When InGa6P4Sb3 in Cm is calculated with DFT (PBEsol), the ΔH_f is -0.2 eV atom⁻¹.
We ran r2SCAN meta-GGA on HgSb2S2Cl2 in C2/m and found that its ΔH_f is -0.5 eV atom⁻¹.
We ran HSE06 hybrid DFT on Cu8Au7V in Fmmm (short dopant–dopant distance) and found that its electronic density of states near the Fermi level (within about 0.4 eV) is 0.272 states/eV per atom.
We ran DFT-LDA on a neutral nitrogen monovacancy (next to 3 In, 2 Sc and 1 Y) in In2ScYN4 in P2/m (32-atom cell, μ_i = μ_i(pure element)) (remark: doubtful: it includes the strain energy of another functional's geometry) and found that its formation energy is 3.3 eV.
Measurements on undoped CuCrO2 (R-3m) find a band gap of 3.2 eV. We ran HSE06 hybrid DFT on neutral hydrogen in an interstitial position in CuCrO2 (copper(I) chromite) in C2/m (32 atoms per supercell) (remark: doubtful) and found that its calculated widest band gap in the vicinity of the Fermi level is 1.409 eV.
We ran r2SCAN+D3(BJ) on a neutral antimony monovacancy (site 4 of 4) in Al5GaSb6 in Pmm2 (48-atom cell, μ_i = μ_i(pure element)) (remark: doubtful) and found that its formation energy is 3.8 eV.
We ran HSE06 hybrid DFT on BaEu3Ti4O10 in I4/mmm (remark: doubtful: it includes the strain energy of another functional's geometry) and found that its ΔE_mix vs. P4/mmm Ba2Ti2O5 and P4/mmm Eu2Ti2O5 is 18.81 meV/atom.
We ran DFT (PBEsol) on beryllium at the silicon position in β-distrontium silicate (on 1 of 4 sublattice sites) and found that its total magnetization of the cell is 2 Bohr magnetons and its largest atomic spin magnetic moment is 0.447 Bohr magnetons.